Computed values

compound, space group, system, theory, formation energy [eV]
defect chalcopyrite ZnIn2Te4, -, "neutral vacancy on the Te sublattice (V_Te), Te-rich", r2SCAN+rVV10, 1.96
Na4TeO5, P-1, "neutral vacancy on the O sublattice (V_O), O-rich", r2SCAN meta-GGA, 3.04
AgBiTe2, R-3m, "neutral vacancy on the Ag sublattice (V_Ag), Ag-rich", r2SCAN+rVV10, 0.13
Ba3SnN, P63/mmc, "neutral N vacancy, N-rich", r2SCAN meta-GGA, 0.35
Heusler ScPd2Al, Fm-3m, "neutral Pd vacancy, Pd-rich", DFT-LDA, 1.60
Ag2Zn(CO3)2, R-3, "neutral O vacancy, O-rich", HSE06 hybrid DFT, 3.64
cubic antiperovskite Mg3SbN, -, "neutral vacancy on the N sublattice (V_N), N-rich", r2SCAN meta-GGA, 3.20
orthorhombic LaGaO3, -, "neutral vacancy on the O sublattice (V_O), O-rich", r2SCAN meta-GGA, 5.66
La3Ta2N6, I4/mmm, "neutral vacancy on the N sublattice (V_N), N-rich", r2SCAN meta-GGA, 3.30
LaFeGeH, P4/nmm, "neutral vacancy on the La sublattice (V_La), La-rich", r2SCAN meta-GGA, 4.68
CaAg2Bi2, Cmcm, "neutral vacancy on the Ca sublattice (V_Ca), Ca-rich", r2SCAN meta-GGA, 2.94
Li2Co3NbO8, P4332, "neutral vacancy on the O sublattice (V_O), O-rich", r2SCAN+rVV10, 4.21
Ag3SnTe4, I-42m, "neutral vacancy on the Ag sublattice (V_Ag), Ag-rich", r2SCAN+rVV10, 0.74
Ba2CdTe3, Pnma, "neutral vacancy on the Te sublattice (V_Te), Te-rich", r2SCAN+rVV10, 2.59
scheelite-type CaMoO4, -, "neutral vacancy on the O sublattice (V_O), O-rich", r2SCAN meta-GGA, 5.38
MgRuO4, I41md, "neutral vacancy on the O sublattice (V_O), O-rich", r2SCAN meta-GGA, 1.21